Crystal & System & Theory & Remark & Result \\
\hline
a-TiO$_{2}$(101) (a = anatase), initially bare, with 5.2 O per nm² each replaced by 2 F & reaction O(surface) + F2(g) → 2 F(surface) + 1/2 O2(g), simulation cell with a 1.16 nm² cross-section parallel to the surface & HSE06//r²SCAN+rVV10 & not checked against measurements & mean reaction energy (from zero up to this coverage) -4.50 eV \\
α-quartz SiO2(0001) with 9.7 geminal silanols per nm², after replacing 9.7 OH per nm² by Cl & reaction OH(surface) + HCl(g) → Cl(surface) + H2O(g), 1.44 nm² cell & RPBE//r²SCAN+rVV10 & not checked against measurements; a rebuilt layer, which a real surface needn't reach & mean reaction energy (from zero up to this coverage) 0.55 eV; mean reaction energy (from 6.3 per nm² up to this coverage) 0.77 eV \\
initially bare CoSi2(111), ending in a Si-Co-Si trilayer, after adsorbing 12.8 F per nm² & reaction HF(g) → F(surface) + 1/2 H2(g), simulation cell with a 1.10 nm² cross-section parallel to the surface & RPBE//r²SCAN+rVV10 & not checked against measurements; a rebuilt layer, which a real surface needn't reach & mean reaction energy (from zero up to this coverage) -1.03 eV \\
AlN(0001) surface with 3/4 ML NH$_{2}$ and 1/4 ML NH$_{3}$ atop Al, after substitution of Cl for 9.0 NH$_{2}$ per nm² & reaction NH2(surface) + HCl(g) → Cl(surface) + NH3(g), simulation cell with a 1.00 nm² cross-section parallel to the surface & r²SCAN+rVV10 & not checked against measurements; the polar slab has an unscreened field & mean reaction energy (from zero up to this coverage) -0.71 eV; mean reaction energy (from 6.0 per nm² up to this coverage) -0.37 eV \\